Simulation summary

r2SCAN+rVV10 run on antifluorite Li2O(111) on top of trigonal MgO2H2(0001) finished: work of separation = 0.819 J m⁻², minimum distance across the interface d_min = 1.66 Å, dipole potential step across the interface = 0.317 eV